Simulation summary

[r2SCAN+rVV10] clean copper (111) surface, tetrakis(ethylmethylamido)hafnium adsorbed on a full inhibitor layer of pyridine (bound by pyridine → C5H4N* + ½ H2; 4.7 per nm²), 1.48 nm² cell (remark: not checked against measurements): molecular adsorption energy, E(surface + molecule) − E(surface) − E(molecule) = -0.74 eV
[r2SCAN+rVV10] clean cobalt (0001) surface, tricarbonyl(trimethylenemethane)ruthenium adsorbed on a full inhibitor layer of 3-hexyne (bound by hexyne → C6H9* + ½ H2; 3.4 per nm²), 1.47 nm² cell (remark: not checked against measurements): molecular adsorption energy, E(surface + molecule) − E(surface) − E(molecule) = -0.51 eV
[r2SCAN+rVV10] amorphous Al2O3 surface bearing 7.2 OH groups per nm², MoOCl4 adsorbed on a full inhibitor layer of bis(dimethylamino)dimethylsilane (bound by SiMe2(NMe2)2 + H* → SiC4H12N* + C2H7N; 1.8 per nm²), 1.11 nm² cell (remark: not checked against measurements; one patch of a glass that a learned potential made; the slab has a lower form): molecular adsorption energy, E(surface + molecule) − E(surface) − E(molecule) = -0.74 eV
[optB88-vdW//r2SCAN+rVV10] clean molybdenum (110) surface, MoO2Cl2 adsorbed on a full inhibitor layer of butylamine (bound by BuNH2 → C4H10N* + ½ H2; 5.9 per nm²), 1.54 nm² cell (remark: not checked against measurements; it binds more strongly between the inhibitors; the adsorbed precursor is ionized, so this holds only at about one per cell): molecular adsorption energy, E(surface + molecule) − E(surface) − E(molecule) = -0.78 eV
[r2SCAN+rVV10] bare TiN(100) slab, MoF6 adsorbed on a full inhibitor layer of ethanol (bound by EtOH → C2H5O* + ½ H2; 6.7 per nm²), less one molecule per cell,, 1.78 nm² cell (remark: not checked against measurements): molecular adsorption energy, E(surface + molecule) − E(surface) − E(molecule) = -4.56 eV
[optB88-vdW//r2SCAN+rVV10] amorphous SiO2 surface bearing 4.1 OH groups per nm², bis(ethylcyclopentadienyl)ruthenium adsorbed on a full inhibitor layer of 2,2,6,6-tetramethyl-3,5-heptanedione (enol) (bound by Hthd + OH* → C11H19O2* + H2O; 1.4 per nm²), 1.45 nm² cell (remark: not checked against measurements; one patch of a glass that a learned potential made; the reference layer relaxed to a lower form; the slab has a lower form): molecular adsorption energy, E(surface + molecule) − E(surface) − E(molecule) = -1.19 eV
[rev-vdW-DF2//r2SCAN+rVV10] clean ruthenium (0001) surface, tricarbonyl(trimethylenemethane)ruthenium adsorbed on a full inhibitor layer of methanethiol (bound by MeSH → CH3S* + ½ H2; 6.3 per nm²), less one molecule per cell,, 1.57 nm² cell (remark: not checked against measurements): molecular adsorption energy, E(surface + molecule) − E(surface) − E(molecule) = -0.49 eV
[rev-vdW-DF2//r2SCAN+rVV10] amorphous TiO2 with 4.1 OH per nm², carrying the product of O-H* + MoF6 → O-MoF5* + HF (with that O pulled off the surface in the product's settled form), H2 adsorbed, 1.46 nm² cell (remark: not checked against measurements; one patch of a glass that a learned potential made; the precursor's own reaction is doubtful; the reference surface relaxed to a lower form): molecular adsorption energy, E(surface + molecule) − E(surface) − E(molecule) = -0.02 eV
[ωB97M-V//r2SCAN+rVV10] amorphous HfO2 with 6.7 OH per nm², H2 adsorbed on a full inhibitor layer of ethanol (bound by EtOH + OH* → C2H5O* + H2O; 5.9 per nm²), 1.19 nm² cell (remark: r2SCAN+rVV10 missed its lab check on layers' densities and losses; one patch of a glass that a learned potential made; the reference surface relaxed to a lower form): molecular adsorption energy, E(surface + molecule) − E(surface) − E(molecule) = -0.19 eV
[optB88-vdW//r2SCAN+rVV10] amorphous Si3N4, surface groups: 4.3 NH2/nm² + 4.3 NH/nm², MoO2Cl2 adsorbed on a full inhibitor layer of hexafluoroacetylacetone (enol) (bound by Hhfac + NH2* → C5HO2F6* + NH3; 1.7 per nm²), less one molecule per cell,, 1.16 nm² cell (remark: not checked against measurements; one patch of a glass that a learned potential made; the slab has a lower form): molecular adsorption energy, E(surface + molecule) − E(surface) − E(molecule) = -1.22 eV
[rev-vdW-DF2//r2SCAN+rVV10] clean platinum (111) surface, HfCl4 adsorbed on a full inhibitor layer of aniline (bound by aniline → aniline*; 1.8 per nm²), less one molecule per cell,, 1.67 nm² cell (remark: not checked against measurements): molecular adsorption energy, E(surface + molecule) − E(surface) − E(molecule) = -2.22 eV
[optB88-vdW//r2SCAN+rVV10] bare W(110), tetrakis(dimethylamido)hafnium adsorbed on a full inhibitor layer of trichloro(propyl)silane (bound by Si(nPr)Cl3 → SiC3H7* + 3 Cl*; 1.3 per nm²), 1.48 nm² cell (remark: not checked against measurements; the inhibitors move aside, over an unknown barrier): molecular adsorption energy, E(surface + molecule) − E(surface) − E(molecule) = -1.44 eV
[ωB97M-V//r2SCAN+rVV10] amorphous WO3 with 4.1 OH per nm² (a model of tungsten's native oxide), tetraisopropoxohafnium adsorbed, 1.46 nm² cell (remark: not checked against measurements; one patch of a glass that a learned potential made): molecular adsorption energy, E(surface + molecule) − E(surface) − E(molecule) = -2.44 eV
[rev-vdW-DF2//r2SCAN+rVV10] clean NiSi(010) (Pnma setting, b the shortest axis), aniline adsorbed, 1.13 nm² cell (remark: not checked against measurements; the slab has a lower form): molecular adsorption energy, E(surface + molecule) − E(surface) − E(molecule) = -1.93 eV
[HSE06-D3(BJ)//r2SCAN+rVV10] AlN(0001) surface terminated by NH2 on three quarters of the top Al and by NH3 on the remaining quarter, (ethylcyclopentadienyl)(pyrrolyl)ruthenium adsorbed, 1.00 nm² cell (remark: not checked against measurements; the polar slab has an unscreened field): molecular adsorption energy, E(surface + molecule) − E(surface) − E(molecule) = -0.84 eV
[r2SCAN+rVV10] hydroxylated m-ZrO2(-111) slab carrying 4.5 bridging OH per nm², tetrakis(dimethylamido)hafnium adsorbed on a full inhibitor layer of ethanol (bound by EtOH + OH* → C2H5O* + H2O; 4.5 per nm²), less one molecule per cell,, 1.33 nm² cell (remark: not checked against measurements; includes a rearrangement of the surface): molecular adsorption energy, E(surface + molecule) − E(surface) − E(molecule) = -1.08 eV